Formula, Symmetry, Functional, Reflectance (λ = 450 nm) [%], Reflectance (λ = 550 nm) [%], Reflectance (λ = 633 nm) [%], Reflectance (λ = 650 nm) [%]
hexagonal rubidium palladium hydride (RbPdH₃), P6₃/mmc, DFT (r2SCAN), 39, 39, 39, 38
monoclinic YAu₂Al₃ intermetallic, C2/m, DFT (r2SCAN), 53, 51, 52, 53
CaScPd2, P4/mmm, DFT (r2SCAN), 40, 50, 65, 68
monoclinic La₃Ag₄In₂ intermetallic, C2/m, DFT (r2SCAN), 45, 57, 62, 63
tetragonal Ta₃VMn₄ intermetallic, P4/mmm, DFT (r2SCAN), 55, 55, 55, 55
orthorhombic Ge3 La2 Si1, Imm2, DFT (r2SCAN), 50, 55, 59, 59
orthorhombic barium titanium oxide (Ba₂Ti₂O₅), Pmmm, r2SCAN+U, 16, 15, 12, 12
monoclinic Ba2 P1 Pt6 Sb1, C2/m, DFT (r2SCAN), 49, 52, 53, 53